First-principles data

crystal & system & functional & remark & mean adsorption energy per O atom (O taken from gaseous H2O minus H2, negative if exothermic) [eV] \\
\hline
layer of atomic oxygen on the (10$\bar{1}$0) surface of ruthenium & 4.3 O atoms per nm² & rev-vdW-DF2 & this method missed its lab check on pure metals & -0.45 \\